Computed values

Zr$_{2}$ON$_{2}$ (P1); DFT-r2SCAN; bulk modulus divided by modulus of rigidity: 2.14; longitudinal wave velocity: 7.73 km/s; shear-wave speed c$_{s}$: 4.15 km/s; average elastic wave velocity v$_{m}$: 4.63 km/s; T$_{D}$: 586 K; minimum lattice thermal conductivity: 1.6 W/(m·K)